Q: What does r2SCAN+rVV10 give for an unsupported 8-cation-layer (011) slab cleaved from ferroelectric o-ZrO₂ (Pca21) (P ∥ c, 3 × (O → 2 F) per face, 38 Å² cell) (remark: not checked against measurements)?
A: The layer-resolved ECoN, cation layer 1 from the positive (P+) polar surface is 5.7, the layer-resolved ECoN, cation layer 2 from the positive (P+) polar surface is 6.9, the layer-resolved ECoN, cation layer 3 from the positive (P+) polar surface is 6.2, the layer-resolved ECoN, cation layer 4 from the positive (P+) polar surface is 6.3, the layer-resolved ECoN, cation layer 5 from the positive (P+) polar surface is 6.4 and the layer-resolved ECoN, cation layer 6 from the positive (P+) polar surface is 6.3.

Q: What does r2SCAN+rVV10 give for a free-standing Hf₀.₅Zr₀.₅O₂ slab (parent phase: monoclinic P21/c, orientation: (111), cation layers: 5) (interleaved Hf and Zr planes, each face modified by 4 replacement(s) of one O with 2 F per 49 Å² cell) (remark: not checked against measurements)?
A: The cation layer 1 effective coordination number (layers numbered from the higher-vacuum-level side) is 6.3, the cation layer 2 effective coordination number (layers numbered from the higher-vacuum-level side) is 6.7, the cation layer 3 effective coordination number (layers numbered from the higher-vacuum-level side) is 6.7, the cation layer 4 effective coordination number (layers numbered from the higher-vacuum-level side) is 6.7 and the cation layer 5 effective coordination number (layers numbered from the higher-vacuum-level side) is 6.4.

Task: estimate the r2SCAN+rVV10 result for a freestanding anatase-phase (I41/amd) TiO₂ nanosheet with (112) faces and 6 cation layers (HCl coverage of 1 per 29 Å² on each side) (remark: not checked against measurements).
Answer: effective coordination number (ECoN) of cation layer 1, counted from the surface (average of the two surfaces) 4.9, effective coordination number (ECoN) of cation layer 2, counted from the surface (average of the two surfaces) 5.9 and effective coordination number (ECoN) of cation layer 3, counted from the surface (average of the two surfaces) 6.0

Task: estimate the r2SCAN+rVV10 result for an unsupported 5-cation-layer (111) slab cleaved from ferroelectric o-HfO₂ (Pca21) (P ∥ c, 2 × (O → 2 F) per face, 45 Å² cell) (remark: not checked against measurements; it may have no barrier to the lower form; only metastable).
Answer: layer-resolved ECoN, cation layer 1 from the positive (P+) polar surface 5.9, layer-resolved ECoN, cation layer 2 from the positive (P+) polar surface 6.6, layer-resolved ECoN, cation layer 3 from the positive (P+) polar surface 6.6, layer-resolved ECoN, cation layer 4 from the positive (P+) polar surface 6.5 and layer-resolved ECoN, cation layer 5 from the positive (P+) polar surface 6.0

Q: What does r2SCAN+rVV10 give for a free-standing (210) film of 11 cation layers cut from rock salt (Fm-3m) MgO (bare) (remark: not checked against measurements)?
A: The effective coordination number (ECoN) of cation layer 1, counted from the surface (average of the two surfaces) is 3.9, the effective coordination number (ECoN) of cation layer 2, counted from the surface (average of the two surfaces) is 4.9, the effective coordination number (ECoN) of cation layer 3, counted from the surface (average of the two surfaces) is 5.8, the effective coordination number (ECoN) of cation layer 4, counted from the surface (average of the two surfaces) is 6.0, the effective coordination number (ECoN) of cation layer 5, counted from the surface (average of the two surfaces) is 6.0 and the effective coordination number (ECoN) of cation layer 6, counted from the surface (average of the two surfaces) is 6.0.

Q: What does r2SCAN+rVV10 give for a substrate-free alpha-Al₂O₃ film (R3̄c corundum) with (0001) orientation and 8 layers of cations (indices for (a, b, c) = (4.8, 4.8, 13.0) Å, 2 HF(ads) per 20 Å² on each side) (remark: not checked against measurements; sensitive to the arrangement of H)?
A: The cation layer 1 effective coordination number (layers numbered from the higher-vacuum-level side) is 5.0, the cation layer 2 effective coordination number (layers numbered from the higher-vacuum-level side) is 5.9, the cation layer 3 effective coordination number (layers numbered from the higher-vacuum-level side) is 5.8, the cation layer 4 effective coordination number (layers numbered from the higher-vacuum-level side) is 5.8, the cation layer 5 effective coordination number (layers numbered from the higher-vacuum-level side) is 5.8 and the cation layer 6 effective coordination number (layers numbered from the higher-vacuum-level side) is 5.8.

Q: What does r2SCAN+rVV10 give for a (101̄0) slab in vacuum with 8 cation layers cleaved from bulk wurtzite ZnO (space group P6_3mc) (no adsorbates) (remark: not checked against measurements)?
A: The effective coordination number (ECoN) of cation layer 1, counted from the surface (average of the two surfaces) is 3.4, the effective coordination number (ECoN) of cation layer 2, counted from the surface (average of the two surfaces) is 4.0, the effective coordination number (ECoN) of cation layer 3, counted from the surface (average of the two surfaces) is 4.0 and the effective coordination number (ECoN) of cation layer 4, counted from the surface (average of the two surfaces) is 4.0.

Task: estimate the r2SCAN+rVV10 result for a (0001) slab in vacuum with 2 cation layers cleaved from bulk wurtzite AlN (space group P6_3mc) (2×2 cell, with 3 × (OH⁻ added on the positive face and H⁺ added on the negative face) per 33 Å² cell, faces named by its polarization as cut) (remark: not checked against measurements; the film left that phase as it relaxed, and what it became depends on the search; the phase may yet survive in DFT).
Answer: layer-resolved ECoN, cation layer 1 from the positive (P+) polar surface 4.4 and layer-resolved ECoN, cation layer 2 from the positive (P+) polar surface 3.9

Q: What does r2SCAN+rVV10 give for a (112̄0) slab in vacuum with 8 cation layers cleaved from bulk wurtzite GaN (space group P6_3mc) (no adsorbates) (remark: not checked against measurements)?
A: The effective coordination number (ECoN) of cation layer 1, counted from the surface (average of the two surfaces) is 3.0, the effective coordination number (ECoN) of cation layer 2, counted from the surface (average of the two surfaces) is 4.0, the effective coordination number (ECoN) of cation layer 3, counted from the surface (average of the two surfaces) is 4.0 and the effective coordination number (ECoN) of cation layer 4, counted from the surface (average of the two surfaces) is 4.0.

Q: What does r2SCAN+rVV10 give for a substrate-free alpha-Ga₂O₃ film (R3̄c corundum) with (011̄2) orientation and 4 layers of cations (pristine surface, indexed using lattice parameters 5.0, 5.0 and 13.4 Å) (remark: not checked against measurements)?
A: The effective coordination number (ECoN) of cation layer 1, counted from the surface (average of the two surfaces) is 4.7 and the effective coordination number (ECoN) of cation layer 2, counted from the surface (average of the two surfaces) is 5.65.